Relaxed structures from a DFT study of a vacancy of Al next to interstitial H in AlAs (F-43m)

They can include metastable forms, forms that only their symmetry keeps from distorting, and reference structures, such as a clean host or a free molecule. Many lattices were held, and may come from another functional. Learned potentials proposed many of the starting structures, and made any amorphous part.

A supercell with the defect (31 Al, 32 As and 1 H atoms, charge -2), relaxed in r2SCAN:
64
Lattice="0 0 11.3573 0 11.3574 0 -11.3574 0 0" pbc="T T T"
Al -8.585 8.453 0.074
H -0.731 5.055 0.624
As -10.058 7.007 1.323
As -9.918 1.433 1.387
As -4.277 1.407 1.418
As -7.134 4.274 1.404
As -4.257 7.121 1.397
As -7.108 9.936 1.406
As -1.41 9.914 1.416
As -1.544 4.155 1.524
Al -8.518 0.006 2.827
Al -5.699 2.866 2.813
Al -8.569 5.783 2.771
Al -11.267 8.481 2.789
Al -5.68 8.528 2.833
Al -2.819 11.347 2.821
Al -11.312 2.821 2.857
Al -2.878 5.722 2.874
As -7.092 1.431 4.248
As -9.918 4.291 4.245
As -1.411 1.415 4.263
As -4.277 4.262 4.272
As -7.092 7.104 4.26
As -1.398 7.121 4.253
As -9.932 9.95 4.264
As -4.244 9.941 4.258
Al -5.672 0.004 5.674
Al -8.518 2.852 5.673
Al -2.819 2.857 5.689
Al -5.687 5.694 5.694
Al 0.001 5.68 5.693
Al -8.522 8.511 5.689
Al -2.827 8.515 5.692
Al -11.353 11.345 5.691
As -9.932 1.414 7.087
As -4.244 1.421 7.095
As -7.108 4.273 7.1
As -1.411 4.262 7.121
As -9.936 7.096 7.121
As -4.249 7.089 7.108
As -7.087 9.935 7.1
As -1.399 9.92 7.116
Al -5.68 2.846 8.508
Al -5.677 8.503 8.533
Al -8.522 11.347 8.525
Al -2.827 11.344 8.521
Al -11.267 2.89 8.555
Al -8.585 5.605 8.583
Al -2.762 5.759 8.576
Al -0.06 8.44 8.596
As -7.092 1.419 9.932
As -1.398 1.426 9.916
As -4.257 4.282 9.914
As -7.127 7.098 9.938
As -9.936 9.915 9.939
As -4.249 9.928 9.948
As -10.058 4.355 10.029
As -1.297 6.97 10.066
Al -2.878 2.805 11.315
Al -8.569 2.908 11.253
Al -2.762 8.459 11.277
Al -5.687 11.342 11.343
Al -5.695 5.682 11.354
Al -11.356 11.343 11.355

A supercell with the defect (31 Al, 32 As and 1 H atoms, charge -2), relaxed in HSE06:
64
Lattice="0 0 11.3573 0 11.3574 0 -11.3574 0 0" pbc="T T T"
Al -8.586 8.452 0.075
H -0.727 5.055 0.624
As -10.067 6.999 1.312
As -9.917 1.435 1.386
As -4.278 1.406 1.418
As -7.136 4.275 1.404
As -4.257 7.122 1.395
As -7.109 9.935 1.406
As -1.411 9.914 1.416
As -1.544 4.156 1.523
Al -8.518 0.007 2.827
Al -5.7 2.867 2.812
Al -8.57 5.787 2.769
Al -11.264 8.48 2.787
Al -5.679 8.528 2.832
Al -2.819 11.347 2.821
Al -11.311 2.822 2.857
Al -2.879 5.722 2.875
As -7.092 1.431 4.249
As -9.917 4.293 4.244
As -1.41 1.415 4.262
As -4.278 4.261 4.273
As -7.092 7.105 4.259
As -1.397 7.121 4.252
As -9.932 9.95 4.263
As -4.244 9.941 4.258
Al -5.672 0.004 5.675
Al -8.518 2.852 5.672
Al -2.818 2.857 5.689
Al -11.356 5.68 5.693
Al -5.688 5.693 5.694
Al -8.522 8.512 5.688
Al -2.827 8.514 5.692
Al -11.354 11.344 5.692
As -9.932 1.416 7.086
As -4.244 1.421 7.095
As -7.109 4.272 7.101
As -1.411 4.262 7.122
As -9.936 7.097 7.121
As -4.248 7.088 7.109
As -7.087 9.936 7.1
As -1.4 9.919 7.117
Al -5.679 2.846 8.508
Al -5.677 8.503 8.533
Al -8.522 11.348 8.525
Al -2.826 11.345 8.522
Al -11.264 2.892 8.556
Al -8.586 5.604 8.584
Al -2.759 5.761 8.578
Al -0.061 8.438 8.598
As -7.092 1.42 9.931
As -1.397 1.427 9.915
As -4.257 4.283 9.914
As -7.128 7.098 9.938
As -9.936 9.915 9.939
As -4.248 9.927 9.947
As -10.067 4.366 10.037
As -1.285 6.96 10.076
Al -8.569 2.91 11.249
Al -2.879 2.804 11.315
Al -2.759 8.458 11.274
Al -5.688 11.342 11.343
Al -5.695 5.682 11.354
Al -11.356 11.343 11.356

A supercell with the defect (31 Al, 32 As and 1 H atoms, charge -2), relaxed in PBEsol:
64
Lattice="0 0 11.3573 0 11.3574 0 -11.3574 0 0" pbc="T T T"
Al -8.593 8.444 0.078
H -0.757 5.097 0.582
As -10.107 6.973 1.272
As -9.916 1.44 1.376
As -4.281 1.404 1.417
As -7.145 4.278 1.401
As -4.257 7.126 1.39
As -7.116 9.929 1.405
As -1.409 9.91 1.419
As -1.546 4.163 1.516
Al -8.52 0.012 2.823
Al -11.308 2.83 2.849
Al -5.701 2.871 2.807
Al -8.582 5.8 2.752
Al -11.256 8.475 2.78
Al -5.677 8.53 2.833
Al -2.817 11.348 2.821
Al -2.883 5.725 2.875
As -7.091 1.433 4.246
As -9.916 4.302 4.238
As -1.392 7.125 4.249
As -1.405 1.419 4.259
As -4.28 4.262 4.275
As -7.096 7.103 4.252
As -9.93 9.949 4.26
As -4.241 9.941 4.26
Al -5.672 0.005 5.674
Al -8.52 2.855 5.667
Al -2.817 2.858 5.688
Al -5.69 5.694 5.699
Al -0.001 5.68 5.694
Al -8.52 8.512 5.688
Al -2.824 8.513 5.695
Al -11.355 11.341 5.695
As -9.93 1.418 7.087
As -4.241 1.419 7.095
As -7.116 4.273 7.106
As -1.409 4.26 7.126
As -9.935 7.096 7.123
As -4.236 7.081 7.119
As -7.083 9.934 7.101
As -1.392 9.906 7.13
Al -5.677 2.846 8.506
Al -5.671 8.501 8.535
Al -8.52 11.347 8.524
Al -2.824 11.342 8.524
Al -11.256 2.899 8.561
Al -8.593 5.601 8.592
Al -2.737 5.764 8.596
Al -0.056 8.42 8.616
As -7.097 1.427 9.932
As -1.392 1.43 9.912
As -4.257 4.289 9.91
As -7.13 7.099 9.937
As -9.935 9.913 9.94
As -4.237 9.918 9.955
As -10.107 4.408 10.063
As -1.224 6.906 10.13
Al -8.583 2.927 11.236
Al -2.883 2.803 11.312
Al -2.737 8.44 11.272
Al -5.691 11.337 11.342
Al -5.697 5.682 11.354
Al -0.001 11.342 11.356

A supercell with the defect (31 Al, 32 As and 1 H atoms, charge -2), relaxed in RPBE:
64
Lattice="0 0 11.3573 0 11.3574 0 -11.3574 0 0" pbc="T T T"
Al 0 11.342 -0.001
Al -8.593 8.444 0.078
H -0.747 5.074 0.605
As -10.109 6.968 1.267
As -9.914 1.441 1.376
As -4.281 1.404 1.417
As -7.145 4.277 1.401
As -4.255 7.127 1.388
As -7.117 9.929 1.405
As -1.409 9.91 1.418
As -1.549 4.155 1.524
Al -8.582 5.803 2.75
Al -8.519 0.012 2.823
Al -5.702 2.872 2.807
Al -11.252 8.474 2.776
Al -5.676 8.53 2.831
Al -2.817 11.348 2.82
Al -11.306 2.824 2.855
Al -2.883 5.727 2.876
As -7.09 1.433 4.246
As -9.914 4.303 4.237
As -1.39 7.125 4.247
As -1.407 1.416 4.262
As -4.281 4.262 4.275
As -7.096 7.104 4.251
As -9.929 9.949 4.259
As -4.241 9.941 4.259
Al -5.671 0.005 5.674
Al -8.519 2.856 5.666
Al -2.817 2.859 5.688
Al -5.692 5.694 5.699
Al 0 5.68 5.694
Al -8.52 8.512 5.688
Al -2.823 8.513 5.691
Al -11.354 11.34 5.696
As -9.929 1.42 7.087
As -4.241 1.419 7.095
As -7.117 4.273 7.108
As -1.409 4.261 7.127
As -9.935 7.097 7.123
As -4.237 7.083 7.116
As -7.083 9.935 7.101
As -1.394 9.908 7.128
Al -5.676 2.847 8.506
Al -5.671 8.502 8.533
Al -8.521 11.348 8.523
Al -2.823 11.344 8.523
Al -11.253 2.902 8.562
Al -8.593 5.6 8.592
Al -2.737 5.769 8.593
Al -0.061 8.422 8.613
As -7.097 1.427 9.932
As -1.39 1.431 9.911
As -4.255 4.29 9.909
As -7.13 7.1 9.936
As -9.935 9.913 9.939
As -4.237 9.92 9.953
As -10.108 4.412 10.068
As -1.226 6.91 10.126
Al -8.582 2.928 11.233
Al -2.884 2.802 11.309
Al -2.737 8.443 11.267
Al -5.692 11.337 11.342
Al -5.697 5.682 11.354
